Calculations on trigonal ordered W0.25Mo0.75Fe2 (P3m1, No. 156) with PBEsol (remark: doubtful) yield a DOS within ~0.4 eV of E_F of 1.200 states/eV per atom, an electron spin polarization in an energy window around E_F of 9.27 % and a highest spin magnetic moment among all atomic sites of 1.037 μB.

Calculations on AlB2-type MnB2 (P6/mmm) with HSE06 yield a DOS within ~0.4 eV of E_F of 0.078 states/eV per atom and a highest spin magnetic moment among all atomic sites of 3.616 μB. In the lab, it shows an ordered moment of 2.6 μB (for Mn, 77 K).

With PET-OMat-S (machine-learned potential), we obtain for neutral V_Se in tetragonal ordered PbS0.5Se0.5 (P4/mmm, No. 123) (32-atom cell, from the pure elements) a defect formation energy of 2.11 eV.

With r2SCAN, we obtain for tetragonal lanthanum bismuth telluride (La2BiTe) (I4_1/amd, No. 141) a cell parameter a of 6.578 Å and a c lattice constant of 13.16 Å.

With mBEEF, we obtain for monoclinic Ga4AlN2P3 (Cm, No. 8) a DOS within ~0.4 eV of E_F of 0.044 states/eV per atom.

With HSE06, we obtain for Ge_Ga in orthorhombic Ga2Al4AsSb5 (Pmm2, No. 25) (1 in 8) a calculated widest band gap in the vicinity of the Fermi level of 0.746 eV and a calculated energy separation between the highest filled and lowest empty states of 0.000 eV.

Calculations on Cl_O in tetragonal Sr2CoO2Br2 (I4/mmm, No. 139) (1 in 10) with HSE06+D3(BJ) yield a substitutional energy of 3.12 eV.

With AM05, we obtain for an orthorhombic intermetallic AuAg(100) slab (Pmma, No. 51) (11.9 Å film) a WF of 4.89 eV.

With PET-OMAD-S (machine-learned potential), we obtain for Pb6Se5Te (P-3m1) an E_form of -0.50 eV per atom.

Calculations on Na substituting for Mo in WC-type MoN (P-6m2) (1 in 27) with MS-B86bl yield a DOS within ~0.4 eV of E_F of 0.502 states/eV per atom.

Calculations on neutral v_W (site 3 of 3) in trigonal W3VS7Se (P3m1, No. 156) (36-atom cell, from the pure elements) with r2SCAN (remark: doubtful: it includes the strain energy of another functional's geometry) yield a defect formation energy of 5.53 eV.

Calculations on a tetragonal Al3PAs2(100) slab (I-4m2, No. 119) (7.9 Å film) with MACE-MPA-0 (machine-learned potential) yield a surface energy σ of 0.68 J/m2.

Calculations on a tetragonal intermetallic FePt2Ni(100) slab (I-4m2, No. 119) (7.4 Å film) with r2SCAN yield a DOS within ~0.2 eV of E_F of 0.851 states/eV per atom, an electron spin polarization in an energy window around E_F of -52.49 % and a highest spin magnetic moment among all atomic sites of 3.455 μB.

With PET-MAD-S 1.6 (machine-learned potential), we obtain for monoclinic intermetallic Pd3AgHg3 (C2/m, No. 12) a mean atomic volume of 17.6 Å³ per atom.

Calculations on monoclinic Ga5NPAs3 (Cm, No. 8) with HSE06 yield an E_form of -0.35 eV per atom.

With MACE-MPA-0 (machine-learned potential), we obtain for O_N (site 3 of 4) in monoclinic ordered Sc0.875Al0.125N (P2/m, No. 10) (1 in 16) a substitutional energy of -3.38 eV.

With PBEsol, we obtain for a tetragonal ordered BeSe0.5Te0.5(110) slab (I-42d, No. 122) (5.7 Å film) an electron affinity of 4.42 eV.

Calculations on tetragonal intermetallic PdCoIn4 (P4/mmm, No. 123) with PET-OMat-S (machine-learned potential) yield an elastic tensor component C44 of 19.75 GPa, a Poisson's ratio ν_H in the Hill approximation of 0.385, a longitudinal sound velocity v_l (polycrystalline) of 3.578 km/s, a transverse wave speed c_T in a polycrystalline solid of 1.548 km/s and a Θ_D (elastic) of 188.0 K.

Calculations on neutral V_Ga (next to 3 As and 1 Sb) in monoclinic InGa2As2Sb (Cm, No. 8) (36-atom cell) with r2SCAN yield a mean radial shift ⟨Δr⟩ of the defect's first neighbours (negative if inward) of -0.212 Å and a maximum host-atom displacement Δr_max of 0.372 Å.

With r2SCAN, we obtain for a (100) film of strontium iridium oxide (Sr2IrO3) (about 7 Å thick (on the ordered crystal's own axes), with Cu for the outermost Ir) (remark: doubtful) a WF of 2.62 eV.

With HISS, we obtain for a tetragonal intermetallic LaCu2GaSn(100) slab (P4/nmm, No. 129) (10.9 Å film) a DOS within ~0.2 eV of E_F of 0.470 states/eV per atom.

Calculations on cubic hafnium iridium rhodium arsenide (Hf4IrRh3As4) (P-43m, No. 215) with PBEsol yield a mean atomic volume of 18.2 Å³ per atom.

With r2SCAN, we obtain for a tetragonal NiAlNO(100) slab (P4/nmm, No. 129) (7.1 Å film) a WF of 4.14 eV.

Calculations on tetragonal calcium manganese iridium germanide (CaMnIrGe2) (I-4m2, No. 119) with LDA yield a DOS within ~0.4 eV of E_F of 0.557 states/eV per atom, an electron spin polarization in an energy window around E_F of -35.07 % and a highest spin magnetic moment among all atomic sites of 2.459 μB.

With PBEsol, we obtain for rhombohedral niobium gold carbide (Nb2AuC) (R3m, No. 160) a mean atomic volume of 14.6 Å³ per atom.

Calculations on Co_In (site 1 of 2) in rhombohedral indium telluride (In3Te4) (R-3m, No. 166) (1 in 12) with r2SCAN+rVV10 (remark: doubtful) yield a substitutional energy of 1.52 eV.

With r2SCAN, we obtain for the (001) surface of RhPt2Bi4 (C2/m) (18.2 Å film) a surface energy σ of 1.03 J/m2.

Calculations on the (001) surface of orthorhombic cesium mercury gallium telluride (CsHg2GaTe4) (I222, No. 23) (18.9 Å film) with PBEsol+D3(BJ) yield an electron affinity of 3.92 eV.

Calculations on the (11-20) surface of rhombohedral potassium mercury phosphide (K4HgP2) (R-3m, No. 166) (8.4 Å film) with WC yield an electron affinity of 1.65 eV.

Calculations on orthorhombic intermetallic Sr2Au3Ga (Pmm2, No. 25) with r2SCAN+SOC yield a DOS within ~0.4 eV of E_F of 0.493 states/eV per atom.

With MACE-MPA-0 (machine-learned potential), we obtain for S substituting for O (site 2 of 2) in NaBaTa2O6 (C2/m) (1 in 18) a substitutional energy of 3.99 eV.

Calculations on As substituting for Ge (next to 3 Si and 1 Sn) in SnSi5Ge6 (P2) (1 in 12) with LDA (remark: doubtful: it includes the strain energy of another functional's geometry) yield a substitutional energy of 0.43 eV.